r²SCAN run on Pb2SnTiO6 in Fm-3m, no. 225 finished: lattice constant a = 8.021 Å, density = 8.713 g/cm³, mean distance to the nearest neighbour = 2.145 Å
rVV10 run on C18H8B2N4O4 in P-1, no. 2, under 1 GPa pressure finished: lowest optical phonon at the zone centre (negative if imaginary) = 43.28 cm⁻¹